Calculated properties

[HSE06] trinickel aluminide (space group I4/mmm) (remark: doubtful: the average over energy may be far from the value at the Fermi level itself, and can even change the other way): near-Fermi-level density of states (DOS, window half-width ≈ 0.2 eV) = 0.458 states/eV per atom